Computed values

P6_3mc GaN with a substitutional Sb_N concentration of 6.1×10²⁰ cm⁻³ (1.39% of N sites), ordered neutral dopants, r2SCAN lattice parameters of the pristine host, site symmetry 3m | r2SCAN meta-GGA (remark: not checked against measurements) | mean nearest-neighbor distance of Sb 2.370 Å | shortest nearest-neighbor distance of Sb 2.368 Å | longest nearest-neighbor distance of Sb 2.377 Å | displacement of Sb from the lattice site 0.06 Å | mean nearest-neighbor distance of the replaced atom in the undoped host 1.948 Å